Calculated properties

Compound, Symmetry, Case, Functional, Result
TaNbRu2, "I4/mmm, no. 139", -, DFT-r2SCAN, average volume per atom 15.8 Å³ per atom
BaNi2TiO6, "C2/m, no. 12", -, r2SCAN+U, E_f -2.11 eV atom⁻¹
Sr6Sn2NF, Fm-3m, (111) surface, r2SCAN+rVV10, E_vac − E_VBM 3.02 eV
ThFe2Al3, "Cmmm, no. 65", -, DFT-r2SCAN, average volume per atom 17.1 Å³ per atom
TiW2CoB3, Cmcm, -, DFT-r2SCAN, density 11.84 g/cm3; E_hull (compound itself excluded from the hull) 28 meV per atom; cohesive energy per atom 6.88 eV atom⁻¹; DOS at EF 0.42 per eV per atom
CuFe2O2F4, P42/mnm, (001) surface, r2SCAN+rVV10, surface formation energy 0.99 J/m2
AuO, "C2/m, no. 12", treated as non-magnetic, r2SCAN+rVV10, average volume per atom 14.9 Å³ per atom
Li2MnAlH6, "Fm-3m, no. 225", -, DFT-r2SCAN, E_f -0.09 eV atom⁻¹